First-principles data

hydroxylated monoclinic ZrO2(-111) facet bearing 4.5 bridging OH groups per square nanometer, reaction [C4H9S]* + Hf(NMe2)4 → NMe2* + [C4H9S]Hf(NMe2)3 (Hf(NMe2)4 = tetrakis(dimethylamido)hafnium) at a full inhibitor layer of butanethiol (bound by BuSH + OH* → C4H9S* + H2O; 3.0 per nm²), less one molecule per cell,, 10 Pa gas pressure, 1.33 nm² cell
functional: transition-state theory on r2SCAN+rVV10
remark: not checked against measurements; no saddle was found; the adsorbed product is only the whole precursor, with a bridging ligand; the products lie above the transition state; with estimated vibrations
log10 of the site-normalized net reaction rate in s⁻¹ at 150 °C, with competing channels neglected: -4.9
log10 of the site-normalized net reaction rate in s⁻¹ at 250 °C, with competing channels neglected: -3.4
log10 of the site-normalized net reaction rate in s⁻¹ at 350 °C, with competing channels neglected: -2.3

amorphous Si3N4 with 4.3 NH2 and 4.3 NH per nm², reaction [C5H8O2]H* + RuO4 → [C5H8O2]ORuO2(OH)* at a full inhibitor layer of pivalic acid (bound by tBuCOOH + NH2* → C5H9O2* + NH3; 3.4 per nm²), less one molecule per cell,, 1.16 nm² cell, gas at 10 Pa
functional: transition-state theory on rev-vdW-DF2//r2SCAN+rVV10
remark: not checked against measurements; an unconfirmed saddle; its edge-sharing tetrahedra may be unusually reactive; one patch of a glass that a learned potential made; the slab has a lower form; with estimated vibrations
log10 of the site-normalized net reaction rate in s⁻¹ at 150 °C, with competing channels neglected: -6.9
log10 of the site-normalized net reaction rate in s⁻¹ at 250 °C, with competing channels neglected: -5.5
log10 of the site-normalized net reaction rate in s⁻¹ at 350 °C, with competing channels neglected: -5.0